Simulation summary

compound & space group & case & functional & remark & specific surface energy [J/m²] \\
\hline
Fe$_{2}$(SeO$_{3}$)$_{3}$ & P6$_{3}$/m, #176 & (10$\bar{1}$1) facet, outermost layer O, subsurface Se & r2SCAN+U & - & 0.30 \\
Al5C3N & P63/mmc & (10-12) surface, ending in half a plane of Al over Al, half a plane of N, C, half a plane of Al and Al & r²SCAN & - & 2.23 \\
Ca$_{5}$Sn$_{2}$As$_{6}$ & Pbam, #55 & (100) facet, outermost layer half a layer of Ca, subsurface As & r2SCAN+rVV10 & - & 0.66 \\
VCr$_{2}$Ga & Ama2, #40 & (100) facet, outermost layer half a layer of Cr, subsurface VCrGa, pattern: 1 of 2 that end so & r²SCAN & - & 2.00 \\
SnO$_{2}$ & Pbcn, #60 & (001) facet, outermost layer O, subsurface Sn, O, O, Sn, O, O and Sn & r²SCAN & - & 1.75 \\
MgNbF$_{6}$ & C2/m, #12 & (021) facet, outermost layer half a layer of F, subsurface half a layer of Mg, F, half a layer of F and Nb & r²SCAN & - & 0.53 \\
Cs$_{5}$FeO$_{4}$ & P2$_{1}$/c, #14 & (100) facet, outermost layer Cs, subsurface O and Cs & r2SCAN+U+rVV10 & The ionisation energy lies outside the usual range, so it may be wrong & 0.30 \\
AlSiP$_{3}$ & Pnma, #62 & (100) facet, outermost layer 3 P, subsurface Al$_{2}$Si$_{2}$ & r²SCAN & - & 0.98 \\
MgFe$_{2}$O$_{4}$ & Cmcm, #63 & (100) facet, outermost layer MgFe$_{2}$O$_{4}$, subsurface MgFe$_{2}$O$_{4}$ & r2SCAN+U & - & 1.76 \\
Rb$_{2}$PuCl$_{5}$ & Pnma, #62 & (110) facet, outermost layer Cl, subsurface Cl & r2SCAN+rVV10 & - & 0.31 \\
NiAs-type CrSe & - & (10$\bar{1}$1) facet, outermost layer half a layer of Cr, subsurface Se & r²SCAN & - & 0.59 \\
Mn$_{5}$Ge$_{3}$ & P6$_{3}$/mcm, #193 & (10$\bar{1}$0) facet, outermost layer Ge, subsurface Mn & r²SCAN & - & 1.31 \\
L12 LaPd3 & Pm-3m & (110) surface, ending in half a plane of Pd over LaPd & r²SCAN & - & 1.35 \\
Hf$_{6}$InN & R$\bar{3}$, #148 & (3$\bar{2}$$\bar{1}$2) facet, outermost layer Hf$_{6}$InN, subsurface Hf$_{6}$InN & r²SCAN & - & 1.79 \\
K$_{2}$PbCr$_{2}$O$_{8}$ & R$\bar{3}$m, #166 & (0001) facet, outermost layer K, subsurface 3 O & r²SCAN & - & 0.28 \\
weberite Sr$_{2}$Sb$_{2}$O$_{7}$ & - & (001) facet, outermost layer half a layer of O, subsurface half a layer of Sr$_{2}$Sb$_{2}$, half a layer of O and O & r²SCAN & - & 1.56 \\